Computed values

[HSEsol] (11-20) hexagonal Sc2MgN surface (space group P63/mmc), 6.4 Å slab: density of states within about 0.2 eV of the Fermi level = 0.732 states/eV per atom
[MS-PBEl] (11-20) trigonal RuNb2 surface (space group P-3m1), 4.5 Å slab: density of states within about 0.2 eV of the Fermi level = 1.104 states/eV per atom
[GGA-PBEsol] NbCuAl (space group I4mm), (100) surface, 4.3 Å film: density of states within about 0.2 eV of the Fermi level = 0.556 states/eV per atom
[r2SCAN meta-GGA] (110) monoclinic Sc6N5 surface (space group C2/m), 9.1 Å slab: density of states within about 0.2 eV of the Fermi level = 0.532 states/eV per atom
[r2SCAN meta-GGA] tetragonal LaMg5Ba4 (space group P4/mmm) (remark: doubtful): density of states within about 0.2 eV of the Fermi level = 0.965 states/eV per atom
[OFR2] monoclinic Ni5Co (space group P2/m): density of states within about 0.2 eV of the Fermi level = 1.239 states/eV per atom, spin polarisation near the Fermi level = -75.07 %, largest spin moment on one atom = 1.743 μB
[mBEEF] (11-20) rhombohedral Y2SiSe surface (space group R-3m), 8.1 Å slab: density of states within about 0.2 eV of the Fermi level = 0.229 states/eV per atom
[HSE06 hybrid DFT] Hf2PdSi2 (space group C2/m), (100) surface, 8.9 Å film: density of states within about 0.2 eV of the Fermi level = 0.340 states/eV per atom